DFT results

Crystal, Symmetry, System, Method, Remark, Result
manganese–osmium neutral-atom pair in isolation, -, lowest-energy electronic state found, scalar-relativistic r²SCAN, -, HOMO level at 0.3 Å separation -5.59 eV; HOMO level at 0.35 Å separation -7.07 eV; HOMO level at 0.4 Å separation -4.19 eV; HOMO level at 0.45 Å separation -4.19 eV; HOMO level at 0.5 Å separation -3.93 eV; HOMO level at 0.6 Å separation -3.51 eV
amorphous 4:2:3 indium-gallium-zinc oxide, -, "O atom (bonded to 1 In and 2 Ga; 1.99 Å from the defect) at interstitial H (charge -1; as a hydroxyl; nearest metals Zn at 2.4 Å, Zn at 2.4 Å, Ga at 2.5 Å, Zn at 2.6 Å and Ga at 2.8 Å)", HSE06 on r²SCAN geometries, "such values missed their lab check; a learned potential made the glass; it may ionize in a larger cell; metals trap two of the electrons, and in HSE06 such forms are almost never as stable as charge +1", C_Q(¹⁷O) 4.94 MHz
WC, P-6m2, "WC-type structure, in tension along [2-1-10], other stresses relaxed", r²SCAN, -, W-C bond length (most elongated bond of this type) under a tensile strain of 27.5% 2.404 Å; W-C bond length (most elongated bond of this type) under a tensile strain of 30% 2.418 Å
bare TiN(100), -, "TiCl4 adsorbed on a full inhibitor layer of butanethiol (bound by BuSH → C4H9S* + ½ H2; 5.6 per nm²), less one molecule per cell,, 1.78 nm² cell", transition-state theory on optB88-vdW//r²SCAN+rVV10, not checked against measurements; its electronic state is in doubt; the reference layer relaxed to a lower form; with estimated vibrations, molecular desorption activation energy from the local Arrhenius slope at 250 °C 0.47 eV; log10(k_des/s⁻¹) for molecular desorption at 150 °C 10.6; log10(k_des/s⁻¹) for molecular desorption at 250 °C 11.7; log10(k_des/s⁻¹) for molecular desorption at 350 °C 12.4
Si-I, -, "pair made of N at an interstitial site and Sb on a lattice site, μ_tot(q = +1) = 1 μB, μ_tot(q = 0) = 0 μB", HSE06, "such barriers missed their lab check, and real ones can be far lower", "hole capture barrier Eb (classical, CCD, initial charge state q = 0) 0.00 eV; Marcus-theory energy barrier to hole capture, initial charge 0 0.00 eV"
zinc-blende GaAs, "F-43m, cubic", Au at an interstitial site, DD-RSH-CAM, a lower state may be missing; this method missed its lab check, "maximum stable charge state, q_max 1 e; lowest stable net charge -1 e"
gas-phase abstraction pathway from In(CH3)3 + OH to In(CH2)(CH3)2 + H2O, -, -, PW6B95-D3(BJ)//ωB97X-D3(BJ), -, H(products) − H(reactants) at 298 K -68.7 kJ mol⁻¹
a single Co adatom on one layer of pseudomorphic W on Mo(110), -, -, r²SCAN+rVV10, not checked against measurements; functionals disagree on its spin; the added element's arrangement is assumed, minimum activation energy for surface diffusion by hopping 0.553 eV
gaseous La(vinyl)Cl2, -, name: dichloro(vinyl)lanthanum, binary-encounter-Bethe (BEB) theory on Hartree-Fock orbitals with an ωB97M-V threshold, not checked against measurements; Hartree-Fock's electronic state may differ from DFT's, total electron ionization cross section at 70 eV 16.2 Å²; total electron ionization cross section at 100 eV 15.5 Å²; total electron ionization cross section at 200 eV 12.0 Å²; total electron ionization cross section at 500 eV 6.88 Å²; total electron ionization cross section at 1000 eV 4.13 Å²
alpha-Ti, P63/mmc, "vanadium (V, which isn't a vacancy) on Ti's site", RPBE, the same calculation in PBEsol missed its lab check, "relaxation volume -3.9 Å^3; dE_f/dε for biaxial strain in the (001) plane, tension positive 37 meV/%; slope of defect formation energy vs. axial tensile strain, uniaxial stress in the [100] direction 11 meV/%"
interstitial oxygen in amorphous indium zinc oxide (In:Zn = 1:2), -, "at a site where it rests at charge 0 as a peroxide ion, with O bonded to In at 2.18 Å, In at 2.23 Å, In at 2.32 Å, and O bonded to Zn at 2.02 Å, Zn at 2.05 Å, Zn at 2.27 Å", HSE06, "a learned potential made the glass; not checked against measurements, and a related check on crystals missed; a single hole may be bound too weakly; one site in one model; includes a lasting rearrangement of the glass; a lower form of another sort isn't counted", trap depth Ec − Et (-1/0) 0.00 eV; trap depth Ec − Et (-2/-1) 1.09 eV; acceptor ionization energy (-1/0) 1.93 eV; trap level Et − Ev (-2/-1) 0.84 eV
amorphous 4:1:1 indium-gallium-zinc oxide, -, "Zn atom (bonded to 4 O and 1 H; to 4 O without the defect; 2.11 Å from the defect) at interstitial H (charge -1; as H on metal; nearest metals In at 1.8 Å, Zn at 2.1 Å, In at 2.6 Å, Zn at 2.8 Å and In at 3.0 Å)", HSE06 on r²SCAN geometries, such values missed their lab check; a learned potential made the glass; usually not the lowest form at this charge, QCC C_Q for Zn-67 -31.6 MHz